1. polar orthorhombic (Pca21) HfO2 with Mn on 3.12% of the cation sites and compensating vacancies on 1.56% of the O sites, stress-free, one quasi-random Hf31MnO63 cell, uniform polarization reversal with the polar and spacer layers swapping roles: r2SCAN meta-GGA (remark: not checked against measurements; another path to the same state is lower) polarisation switching barrier 74.2 meV per formula unit